We ran PBE+U on CsAgMnO3 in Cmcm and found that its average volume per atom is 16.2 Å^3/atom. We ran DFT (PBE) on TiSi2O6 in C222 (at 4 GPa) and found that its average volume per atom is 15.6 Å^3/atom. When ReP2 in P63/mmc is calculated with DFT (PBEsol), the average volume per atom is 15.4 Å^3/atom. We ran SCAN on NaAs in P4/mmm and found that its average volume per atom is 19.6 Å^3/atom. When MoReSe4 in P-6m2 is calculated with rev-vdW-DF2, the average volume per atom is 20.2 Å^3/atom. When TaSi5C6 in P3m1 is calculated with GFN1-xTB (tight binding), the average volume per atom is 11.7 Å^3/atom. When Ge2CO6 in C2 is calculated with PBE+rVV10L, the average volume per atom is 11.3 Å^3/atom. When HfZr3O8 in Amm2 (+1.5% uniaxial strain along [100]) is calculated with PET-OMAD-S (machine-learned potential), the average volume per atom is 11.1 Å^3/atom.